Crystal & Space group & Case & Functional & Defect formation energy [eV] \\
\hline
Ba5Au6 & Cmmm & neutral Ba vacancy, Ba-rich & r2SCAN meta-GGA & 1.92 \\
tetragonal NiPd2Ti & P4/mmm, tetragonal & V_Ni× defect, under nickel-rich conditions & r2SCAN meta-GGA & 1.65 \\
Al2TiV3O8 & R-3m & neutral O vacancy, O-rich & r2SCAN meta-GGA & 5.97 \\
SrIr3Te6 & P-31m & neutral Sr vacancy, Sr-rich & r2SCAN meta-GGA & 3.91 \\
hexagonal C4CrMo3 & P-6m2, hexagonal & V_C× defect, under carbon-rich conditions & r2SCAN meta-GGA & 1.48 \\
Heusler AlFe2V & - & Vac_Fe× defect, under iron-rich conditions & r2SCAN meta-GGA & 1.88 \\
NbRuB & Pmma & neutral Nb vacancy, Nb-rich & r2SCAN meta-GGA & 3.07 \\
orthorhombic Bi6Co5Zr6 & Pmm2, orthorhombic & V_Zr× defect, under zirconium-rich conditions & r2SCAN meta-GGA & 0.28 \\
PdPt3Sc4O14 & R-3m & neutral O vacancy, O-rich & DFT (PBEsol) & 2.29 \\
monoclinic Pb6S5 & C2/m, monoclinic & V_S× defect, under sulfur-rich conditions & r²SCAN+rVV10 & 2.13 \\
monoclinic CaI4Sn & P2/m, monoclinic & V_Sn× defect, under tin-rich conditions & r2SCAN meta-GGA & 2.28 \\
monoclinic Hf5N8Sn & C2/m, monoclinic & V_N× defect, under nitrogen-rich conditions & r2SCAN meta-GGA & 2.38 \\
rhombohedral ordered Sr0.25Ca0.75HfO3 & R3c, rhombohedral & V_O× defect, under oxygen-rich conditions & r2SCAN meta-GGA & 7.09 \\
Be3TaN3 & P63/mmc & neutral N vacancy, N-rich & r2SCAN meta-GGA & 3.15 \\
monoclinic In5Pt3 & C2/m, monoclinic & V_Pt× defect, under platinum-rich conditions & r2SCAN meta-GGA & 0.16 \\
monoclinic O14Pd2Pr3SmSn2 & C2/m, monoclinic & V_O× defect, under oxygen-rich conditions & r2SCAN meta-GGA & 2.40 \\